1. Ag2ZnCoTeO6 (C2): MACE-MPA-0 (machine-learned potential) GH 21.37 GPa, VRH Young's modulus 58.10 GPa, maximum zone-centre phonon frequency ω_max of the modelled cell 606.4 cm-1, ΔH_mix relative to Ag2Zn2TeO6 (C2/m) and Ag2Co2TeO6 (C2/m) 8.094 meV/atom, Poisson's ratio from the Hill-averaged bulk and shear moduli 0.359, aggregate compressional wave velocity VP 4.107 km/s
2. Sn5SiGe4 (Cm): SevenNet-0 (machine-learned potential) GH 12.69 GPa, VRH Young's modulus 34.71 GPa, maximum zone-centre phonon frequency ω_max of the modelled cell 321.7 cm-1, ΔH_mix relative to SnGe (Cm) and SnSi (Cm) 1.323 meV/atom, Poisson's ratio from the Hill-averaged bulk and shear moduli 0.367, HV (empirical estimate) 1.917 GPa
3. Li8Ba2BiSb3 (Pm): PET-OMAD-S+D3(BJ) (machine-learned potential) GH 24.35 GPa, VRH Young's modulus 58.41 GPa, maximum zone-centre phonon frequency ω_max of the modelled cell 410.7 cm-1, ΔH_mix relative to Li4BaBi2 (R-3m) and Li4BaSb2 (R-3m) 0.669 meV/atom, Poisson's ratio from the Hill-averaged bulk and shear moduli 0.199, aggregate compressional wave velocity VP 3.695 km/s
4. Te2As2S (C2/m): DFT (LDA) GH 25.31 GPa, VRH Young's modulus 62.92 GPa, Poisson's ratio from the Hill-averaged bulk and shear moduli 0.243